{"formula": "Co2Ru3W", "sg": "P-6m2, no. 187", "xc": "PBEsol+SOC", "net magnetic moment [μB per atom]": 0.41}
{"formula": "CuSrO6I", "sg": "P312, no. 149", "case": "under uniaxial strain of +1.5% in the [1-100] direction", "xc": "PBEsol+SOC", "net magnetic moment [μB per atom]": 0.22}
{"formula": "AgCo2Zr2", "sg": "Immm, no. 71", "case": "(001) biaxial strain, ε = +1.5%", "xc": "TM", "net magnetic moment [μB per atom]": 0.17}
{"formula": "B2 CoFe", "sg": "Pm-3m", "case": "-1% biaxial strain in the (111) plane", "experiment": "unstrained CoFe (ordered CsCl type, Pm-3m): saturation moment per atom = 2.5 μB (298 K, atomically ordered, approximate value)", "xc": "LAK", "net magnetic moment [μB per atom]": 2.41}
{"formula": "PdCu2Cr", "sg": "P4/mmm, no. 123", "case": "using the CrPt2Pd cell parameters", "xc": "vdW-DF-cx", "net magnetic moment [μB per atom]": 1.05}
{"formula": "Co (cobalt metal)", "sg": "R-3m, no. 166", "experiment": "Co (phase not stated): saturation moment per atom = 1.72 μB (saturation, low temperature)", "xc": "GGA-PBEsol", "net magnetic moment [μB per atom]": 1.56}
{"formula": "RuMnTiHf", "sg": "P4mm, no. 99", "xc": "GGA-PBEsol", "net magnetic moment [μB per atom]": 0.13}
{"formula": "AlCo4La", "sg": "Cmmm, no. 65", "xc": "GGA-PBEsol", "net magnetic moment [μB per atom]": 0.65}
{"formula": "BeMn4Se2Te3", "sg": "Cm", "xc": "HSE", "remark": "not the ground state", "net magnetic moment [μB per atom]": 2.00}
{"formula": "MnCu2SiSe4", "sg": "I-42m, no. 121", "case": "(001) biaxial strain, ε = -0.8%", "xc": "r²SCAN", "net magnetic moment [μB per atom]": 0.62}
{"formula": "PdNi2In", "sg": "P4/mmm", "xc": "HSE", "remark": "doubtful: it relaxed to a cell whose proportions differ from the given one's by over 8%", "net magnetic moment [μB per atom]": 0.40}
{"formula": "L12 Fe3Ga", "sg": "Pm-3m", "case": "+4.5% shear strain between [001] and [110]", "xc": "r²SCAN+SOC", "net magnetic moment [μB per atom]": 1.82}
{"formula": "Cd2CuAs2O8", "sg": "P-1, no. 2", "xc": "LDA+U", "net magnetic moment [μB per atom]": 0.08}
{"formula": "CoNi5", "sg": "P4/mmm", "case": "+1.6% uniaxial strain along [110]", "xc": "HSE03", "remark": "doubtful: the cell isn't fully relaxed", "net magnetic moment [μB per atom]": 1.03}
{"formula": "OsHBr6", "sg": "C2/m, no. 12", "case": "under 2 GPa", "xc": "TASK", "net magnetic moment [μB per atom]": 0.00}
{"formula": "EuMg2Au", "sg": "Cmcm", "xc": "HSE", "net magnetic moment [μB per atom]": 1.79}
{"formula": "Mn2CaNAs", "sg": "Cmcm, no. 63", "xc": "r²SCAN", "remark": "not the ground state; doubtful: it relaxed to a cell whose proportions differ from the given one's by over 8%", "net magnetic moment [μB per atom]": 1.33}
{"formula": "Ti4CoAg", "sg": "P4/mmm", "xc": "rMS-RPBEl", "net magnetic moment [μB per atom]": 0.09}
{"formula": "NiCr4AgSe8", "sg": "F-43m, no. 216", "xc": "HSE12", "remark": "doubtful", "net magnetic moment [μB per atom]": 0.66}
{"formula": "Fe3LaSr2O9", "sg": "P-3m1, no. 164", "xc": "r²SCAN", "net magnetic moment [μB per atom]": 0.80}
{"formula": "CoSc2Mg2", "sg": "I4/mmm, no. 139", "xc": "PBEsol+SOC", "net magnetic moment [μB per atom]": 0.14}
{"formula": "CeScSi", "sg": "I4/mmm", "case": "-2% biaxial strain in the (001) plane", "xc": "GGA-PBEsol", "net magnetic moment [μB per atom]": 0.30}
{"formula": "cubic perovskite strontium nickelate", "xc": "HSE12s", "remark": "doubtful", "net magnetic moment [μB per atom]": 0.00}
{"formula": "MnFrCl3", "sg": "P6_3/mmc, no. 194", "xc": "MGGAC", "remark": "not the ground state", "net magnetic moment [μB per atom]": 1.00}
{"formula": "Co2Ni4Pt3", "sg": "C2/m", "xc": "r²SCAN+rVV10", "net magnetic moment [μB per atom]": 0.86}
{"formula": "CuAgAsO4", "sg": "I-4, no. 82", "case": "applied [100]–[001] shear of +3%", "xc": "r²SCAN-L", "net magnetic moment [μB per atom]": 0.14}
{"formula": "Mn2CoZn", "sg": "P4mm", "case": "at 2.5 GPa", "xc": "HSE", "net magnetic moment [μB per atom]": 2.51}
{"formula": "AuCo7", "sg": "Fm-3m, no. 225", "xc": "HSE", "net magnetic moment [μB per atom]": 1.78}
{"formula": "L10 IrMn", "sg": "P4/mmm", "xc": "r²SCAN", "net magnetic moment [μB per atom]": 0.00}
{"formula": "B2 CoTi", "case": "(110) plane strained biaxially by +3%, remaining dimensions unchanged", "xc": "LDA", "net magnetic moment [μB per atom]": 0.00}
{"formula": "Ni5CoRu4", "sg": "P2/m, no. 10", "xc": "rVV10", "net magnetic moment [μB per atom]": 0.38}
{"formula": "Sc2NiS4", "sg": "C2/m, no. 12", "xc": "LDA", "remark": "not the ground state", "net magnetic moment [μB per atom]": 0.00}